DFT results

compound; system; functional; remark; log10 of the first-order rate coefficient at the high-pressure limit, in s⁻¹, at 200 °C; log10 of the first-order rate coefficient at the high-pressure limit, in s⁻¹, at 300 °C; log10 of the first-order rate coefficient at the high-pressure limit, in s⁻¹, at 400 °C
the gas-phase reaction SiH3(NC4H8) → SiH2 + pyrrolidine; NC4H8: pyrrolidino; transition-state theory on ωB97M-V//PBE0-D3(BJ); not checked against measurements; -17.4; -11.9; -8.1